r2SCAN+D3(BJ) run on BaBi2O4 in C2/m finished: shortest Ba–neighbor distance in the first coordination shell = 2.641 Å, longest Ba bond length in the first coordination shell = 2.965 Å
PBEsol+DMFT run on ZrFePt2 in C2/m finished: maximum long-time d-shell magnetic moment in the paramagnetic phase = 1.903 μB, maximum short-time (τ = 0) d-shell moment = 2.375 μB